Simulation summary

Crystal  Symmetry  Functional  Lattice constant a [Å]  measured
Ce1 Ru4 Sb12  Im-3  r²SCAN+rVV10  9.291  a = 9.266 Å (filled skutterudite)